First-principles data

| formula | case | method | remark | post-reaction IR intensity summed over their stretching modes, with the field perpendicular to the surface [km/mol] |
|---|---|---|---|---|
| (101)-oriented alpha-cristobalite SiO<sub>2</sub> with 4.9 Q3 Si-OH surface sites per nm² | those unreacted O-H bonds that were held in place (5 per cell) around the step O-HfCl(OH)2* + H2O → O-Hf(OH)3* + HCl (earlier: HfCl4 binds at O-H and loses Cl as HCl, then H2O replaces the grafted group's Cl with OH, releasing HCl (twice)), 1.6 nm² surface cell | finite-field PBEsol | not checked against measurements; the product may have lower forms; each bond is taken as a local mode | 314 |